DFT results

Task: estimate the AM05 result for a Cd dopant on a Nb site (site 3 of 3) in BaNb7O9 [P4/mmm] (dopant: Cd, 14.3%).
Answer: density of states within about 0.4 eV of the Fermi level 0.341 states/eV per atom

Task: estimate the HSE12 result for Al2N3Ti5 [R-3m].
Answer: density of states within about 0.4 eV of the Fermi level 0.324 states/eV per atom

Task: estimate the HSE06 result for an Au dopant on a Rh site in RhV7 [Im-3m] (site fraction 1/4).
Answer: density of states within about 0.4 eV of the Fermi level 0.864 states/eV per atom

Task: estimate the r²SCAN+SOC result for a neutral Mg-on-Au antisite (site 1 of 2) in Mg2Sc2Au2AgZn [P-4m2] (32-atom cell).
Answer: density of states within about 0.4 eV of the Fermi level 0.483 states/eV per atom

Q: What does r²SCAN give for GaGe5La2Pt2 [Amm2]?
A: The density of states within about 0.4 eV of the Fermi level is 0.301 states/eV per atom and the energy of mixing from LaPtGa3 and LaPtGe3 in the I4mm structure is -8.447 meV/atom.

Task: estimate the MS-PBEl result for Ni substituting for Cu in Sc4PtCu2Al [R-3m] (1 in 8).
Answer: density of states within about 0.4 eV of the Fermi level 0.608 states/eV per atom

Task: estimate the HSE06 result for a B dopant on a C site (next to 6 W) in C3NbW2 [P-6m2] (site fraction 1/12).
Answer: density of states within about 0.4 eV of the Fermi level 0.347 states/eV per atom

Q: What does HSE06 give for Al5IrTi [P4/mmm]?
A: The density of states within about 0.4 eV of the Fermi level is 0.314 states/eV per atom.

Task: estimate the LDA result for Co3Ge3Si [Cm].
Answer: density of states within about 0.4 eV of the Fermi level 0.824 states/eV per atom

Task: estimate the r²SCAN+SOC result for a Sn dopant on an In site (3-fold site) in In3Ir [Cmcm] (site fraction 1/18).
Answer: density of states within about 0.4 eV of the Fermi level 0.365 states/eV per atom

Task: estimate the r²SCAN+D3(BJ)-ATM result for Rb substituting for Sr in SrCuO2 [Cmcm] (25% Rb).
Answer: density of states within about 0.4 eV of the Fermi level 0.177 states/eV per atom

Q: What does r²SCAN give for CeFeGe3 [Fmm2] (remark: doubtful: the average over energy may be far from the value at the Fermi level itself, and can even change the other way)?
A: The density of states within about 0.4 eV of the Fermi level is 1.499 states/eV per atom.

Q: What does r²SCAN give for a Zn dopant on a Cu site in Ca4Cu [P-421c] (dopant: Zn, 12.5%)?
A: The density of states within about 0.4 eV of the Fermi level is 0.911 states/eV per atom.

Task: estimate the r²SCAN result for Bi3Zr4 [I-43d].
Answer: density of states within about 0.4 eV of the Fermi level 0.748 states/eV per atom

Q: What does r²SCAN give for a neutral Fe vacancy defect (site 2 of 2) in Fe6GaMn [P-6m2] (supercell of 24 atoms)?
A: The density of states within about 0.4 eV of the Fermi level is 0.666 states/eV per atom, the spin polarisation near the Fermi level is -50.49 %, the net spin moment of the cell is 57.3 μB and the largest spin moment on one atom is 3.914 μB.

Task: estimate the HSE06 result for Al2Mn [Cmcm] (remark: not the ground state).
Answer: density of states within about 0.4 eV of the Fermi level 0.381 states/eV per atom, spin polarisation near the Fermi level -15.98 % and largest spin moment on one atom 3.977 μB